PET-OMAD-S (machine-learned potential) predicts that Ta3HfSi4 (space group No. 47) (P = 20 GPa) has a V/N of 14 Å³ per atom.